Calculated properties

Crystal & Space group & Case & Method & Mean outward shift of the defect site's first shell of neighbours [Å] & Largest shift of a host atom [Å] \\
\hline
scandium(III) telluride & P-1 & neutral missing Te atom (site 3 of 6), 40-atom supercell & r2SCAN meta-GGA & 0.312 & 0.338 \\
rutile-type iridium oxide & - & neutral missing Ir atom, 24-atom supercell & r2SCAN meta-GGA & 0.101 & 0.140 \\
Ca2RhPd intermetallic & Fm-3m & neutral missing Ca atom, 32-atom supercell & r2SCAN meta-GGA & 0.011 & 0.137 \\
Pd4CuAl3 intermetallic & P4/mmm & neutral Pd antisite on the Al site (14-fold site), 32-atom supercell & r2SCAN meta-GGA & 0.041 & 0.097 \\
titanium chromium nitride Ti4CrN5 & R-3m & neutral missing Cr atom, 40-atom supercell & GGA-PBEsol & 0.066 & 0.087 \\
TaNb2Mo3 & Pmma & neutral Ta-on-Mo antisite (site 2 of 3), 24-atom cell & r2SCAN meta-GGA & 0.024 & 0.039 \\
magnesium lanthanum molybdenum oxide MgLa2MoO6 & R-3 & neutral Mg antisite on the La site, 30-atom supercell & r2SCAN meta-GGA & -0.276 & 0.396 \\
CoPtNi6 intermetallic & P-6m2 & neutral Pt antisite on the Ni site (site 1 of 2), 24-atom supercell & GGA-PBEsol & 0.042 & 0.065 \\